DFT results

Q: What does r2SCANh give for triclinic Nb$_2$MoO$_8$ (P1, triclinic)?
A: The formation energy per atom is -2.58 eV atom⁻¹.

Q: What does r2SCAN meta-GGA give for cubic Mn$_3$Sn (Fm-3m, cubic)?
A: The formation energy per atom is -0.02 eV atom⁻¹.

Q: What does the Bethe-Salpeter equation for an X-ray absorption spectrum (on r2SCAN's bands) give for orthorhombic ZnBe$_2$S$_3$ (Fdd2, orthorhombic) (remark: at one of Be's 3 sites)?
A: The Be K-edge XANES first-peak cross section (BSE) is 11.8 Mb.

Q: What does Boltzmann equation in r2SCAN+rVV10, with S's mass set to 79 give for CdZnTeS (R3m) (temperature: 300, mass of: S, mass: 79.0)?
A: The wave-like tunneling fraction of the lattice thermal conductivity at room temperature from the Boltzmann transport equation in r2SCAN with the mass of one element altered is 1.02 %, the four-phonon scattering fraction for heat-carrying modes at room temperature from the Boltzmann transport equation with r2SCAN and an altered atomic mass for one element is 16.8 %, the Λ$_{50}$ at room temperature (phonon BTE, r2SCAN, mass of one element changed) is 107.8 nm, the a-axis lattice thermal conductivity κ$_{lat}$ at room temperature with mass substitution on one element (r2SCAN, phonon BTE) is 8.42 W/m-K, the κ$_L$ along b at room temperature (r2SCAN, phonon BTE, modified mass for one element) is 8.42 W/m-K and the c-axis lattice thermal conductivity at room temperature from the Boltzmann transport equation in r2SCAN with the atomic mass of one element altered is 6.64 W/m-K.

Q: What does r2SCAN with independent particles and HSE06's gap give for ZnAlSbTe (R3m)?
A: The polarization anisotropy of the absorption onset is 0.34 eV, the ε$_∞$ (IPA) is 8.57, the photovoltaic efficiency limit for an absorber thickness of 500 nm is 16.7 % and the linear absorption coefficient at a wavelength of 589 nm is 0.52 per μm.

Q: What does r2SCAN meta-GGA give for monoclinic TiTa$_5$C$_4$ (C2/m, monoclinic)?
A: The V/N is 12.6 A^3/atom.

Q: What does r2SCAN meta-GGA give for AcB6 (Pm-3m)?
A: The formation energy per atom is -0.61 eV atom⁻¹.

Q: What does r2SCAN meta-GGA give for monoclinic Sc$_5$S$_6$ (C2/m, monoclinic)?
A: The net spin moment is 0.00 μ_B/atom.